Simulation summary

[r2SCAN-D4//PBE0-D3(BJ)] gas-phase reaction SnF4(thf) → SnF4 + THF, thf: tetrahydrofuran (remark: not checked against measurements): bond dissociation enthalpy, ΔH_298 = 103.6 kJ mol⁻¹
[r2SCAN meta-GGA] phosphorus impurity at the (101̄1)[12̄10] symmetric tilt boundary in hexagonal close-packed ruthenium, Γ = 1/0.66 atoms/nm² (remark: only its sign was checked against measurements): change in Griffith work of interfacial separation per solute atom (Rice-Wang, negative if embrittling), solute at the energetically preferred site on either fracture surface = -2.22 eV, change in work of separation per unit area (solute at its most stable site on either fracture surface) = -0.54 J/m²